DFT results

monoclinic CuTe2I [P21/c], (100) surface plane, slab thickness = 7.9 Å
functional: PET-OMAD-S (machine-learned potential)
γ_surf: 0.50 J m⁻²

monoclinic Mg6SeTe5 [Cm]
functional: DFT-PBEsol
average bond length from Mg to its 4 closest atoms: 2.754 Å

greenockite (CdS), (10-10) surface plane, slab thickness = 7.3 Å
functional: DFT-PBE
γ_surf: 0.31 J m⁻²

rhombohedral MoWB4 [R3m], neutral antisite W on the Mo sublattice (WMo), vs. pure elements, 24 atoms/cell
functional: SevenNet-0 (machine-learned potential)
energy of formation: 0.12 eV

tetragonal SrBaO2 [P4/mmm]
functional: DFT-PBE
cell volume per atom: 19.9 Å³/atom

orthorhombic Ta2O5 [Cmmm], (110) surface plane, slab thickness = 7.4 Å
functional: DFT-PBEsol
ionization potential: 6.66 eV

Ga6SeS5, sheet
functional: SCAN
computed energy gap: 2.66 eV

CdCl2-type NiCl2, two-dimensional structure, 4L
functional: DFT (LDA)
electron affinity: 5.93 eV

IrPtGeSi [P21/m]
functional: DFT-PBEsol
cell volume per atom: 15.2 Å³/atom

monoclinic Ga4P2NAs [Pm]
functional: GFN1-xTB (tight binding)
cell volume per atom: 20.2 Å³/atom

triclinic VTi2HfO8 [P-1]
functional: DFT-PBEsol
maximum atom-resolved spin moment: 0.730 Bohr magnetons
Ti3VO8–Hf3VO8 mixing energy (C2/m endmembers as reference): 13.92 meV/atom

hexagonal Al6ThLu [P-6m2], neutral C at an interstitial site (C(i)), cell size N_atoms = 24
functional: DFT (LDA)
D(E) averaged from about 0.4 eV below to about 0.4 eV above EF: 0.430 states/eV per atom

hexagonal MoN [P63/mmc]
functional: DFT-r2SCAN
D(E) averaged from about 0.4 eV below to about 0.4 eV above EF: 0.380 states/eV per atom

tetragonal Ni2FeMn [I-4m2], (100) surface plane, slab thickness = 5.3 Å
functional: DFT-PBE
mean nearest-neighbour distance: 2.459 Å
height difference between the highest and lowest nuclei in the film: 3.687 Å
min. internuclear distance: 2.413 Å

ScIrSi3 [I4mm], (100) surface, 8.1 Å film
functional: PW91
work function Φ: 4.44 eV

TaAl3, (100) film, about 8 Å thick, with Cu for the outermost Al
functional: DFT-PBE
D(E) averaged from about 0.2 eV below to about 0.2 eV above EF: 0.901 states/eV per atom

tetragonal In5PAs4 [I-4m2], (100) surface plane, slab thickness = 8.6 Å
functional: DFT-r2SCAN
mean nearest-neighbour distance: 2.599 Å
height difference between the highest and lowest nuclei in the film: 7.089 Å
min. internuclear distance: 2.526 Å

InGaP2 [P3m1], neutral P vacancy (next to 1 Ga and 3 In), 36-atom cell
functional: DFT-PBEsol
remark: doubtful
total magnetic moment per cell: 0.394 Bohr magnetons
maximum atom-resolved spin moment: 0.034 Bohr magnetons

rhombohedral AlIn4P3Sb2 [R3m], (010) surface plane, slab thickness = 6.4 Å
functional: DFT-PBEsol
ionization potential: 5.04 eV

Cd2Hg2SeTe3 [P3m1]
functional: PET-OMat-S (machine-learned potential)
min. optical phonon freq. at Γ (imag. as negative): 20.20 cm⁻¹

InGaSe2 [P3m1], sheet, 3 layers
functional: PBE+D3(BJ)
remark: doubtful
electron affinity: 4.36 eV

monoclinic Ge4Si3C [Cm]
functional: PET-OMat-S (machine-learned potential)
cell volume per atom: 19.1 Å³/atom

AuPS4 [I-4], (100) surface, 13.1 Å film
functional: DFT-PBEsol
remark: doubtful: it includes the strain energy of another functional's geometry
γ_surf: -0.14 J m⁻²

GaAl3As2P2 [Pm]
functional: SevenNet-0 (machine-learned potential)
cell volume per atom: 22.2 Å³/atom